First-principles data

When Mn₅Ru [Amm2] is calculated with HSE (remark: doubtful: it relaxed to a cell whose proportions differ from the given one's by over 8%), the average DOS within approximately ±0.2 eV of the Fermi level is 0.829 states/eV per atom.
When Cs₃Tl₂GaO₆ [C2/m] ((010) in-plane biaxial strain of +1.5%) is calculated with r²SCAN, the average volume per atom is 17.4 Å^3/atom.
When CsLiAgF₆ [P3̄1c] is calculated with PET-MAD-S 1.6 (machine-learned potential), the ΔEf is -1.97 eV per atom.
We ran PET-OMAD-S (machine-learned potential) on Be₂Si₂P₃Sb [C2] and found that its isotropic shear modulus μ (Hill approximation) is 54.24 GPa, its Hill-averaged Young's modulus is 133.7 GPa, its polycrystalline Poisson's ratio ν (Hill average) is 0.232, its polycrystalline longitudinal sound velocity is 6.851 km s⁻¹, its polycrystalline transverse sound velocity is 4.045 km s⁻¹ and its elastic Debye temperature θD is 508.3 K.
We ran GGA-PBEsol on BeZn₃Se₄ [I4̄2m] and found that its elastic modulus C33 is 96.85 GPa, its elastic modulus C44 is 44.44 GPa, its polycrystalline Poisson's ratio ν (Hill average) is 0.290, its polycrystalline longitudinal sound velocity is 4.670 km s⁻¹, its polycrystalline transverse sound velocity is 2.538 km s⁻¹ and its elastic Debye temperature θD is 306.1 K.
We ran PET-MAD-S 1.6 (machine-learned potential) on Nb₂MoAl [P4/mmm] and found that its ΔE vs. Fm3̄m order is -20.09 meV/atom.
When TaFePd₄ [Cmmm] is calculated with GGA-PBEsol, the calculated E_gap is 0.00 eV.
When HfTiZr2Se8 [C2] is calculated with HSE06+D3(BJ), the calculated E_gap is 0.74 eV.
We ran r²SCAN on Mg₄GaSn₅ [P4/mmm] and found that its calculated E_gap is 0.00 eV.
We ran SOGGA11-X on C₁₀H₅F₅Fe [P2₁/m] (under an applied pressure of 2 GPa) and found that its calculated min. direct gap is 7.115 eV.
We ran HSE on Rb₃TaCO₈ [Cm] and found that its average volume per atom is 18.0 Å^3/atom.
We ran GGA-PBEsol on NaLuTe₂ [R3̄m] and found that its electron band mass is 0.41 m₀.